First-principles data

Co3Ni4Cu (P4mm) (+2% uniaxial strain along [100]) was studied in EAM (force field), where its ΔE vs. the undeformed cell equals 2.519 meV per atom and its uniaxial stress (tension positive) equals 3.477 GPa.
TiNi4Al (F-43m, cubic) (under biaxial strain of -0.8% in the (001) plane) was studied in r²SCAN, where its cell volume per atom equals 11.9 Å^3/atom.
Within HSE06, LaLuAl2O6 (I-42m, tetragonal) (under biaxial strain of +2.4% in the (100) plane) is found to have a calculated band gap Eg of 5.15 eV.
NbCo2Al (P4/mmm, tetragonal) was studied in LDA (remark: doubtful: it includes the strain energy of another functional's geometry), where its ΔEf equals -0.40 eV/atom.